{"compound": "Ti6Fe6H", "space_group": "#123", "method": "r²SCAN", "formation energy [eV per atom]": -0.22}
{"compound": "In2SnTe3", "space_group": "#156", "method": "r2SCAN+rVV10", "formation energy [eV per atom]": -0.36}
{"compound": "ZnSnO2", "space_group": "P42/m", "method": "TASK", "computed excess of the least direct gap over the band gap in TASK [eV]": 0.33}
{"compound": "W4Re3Ir", "space_group": "Im-3m", "method": "r2SCANh", "largest atomic moment [μB]": 0.81, "magnetisation [T]": 0.21}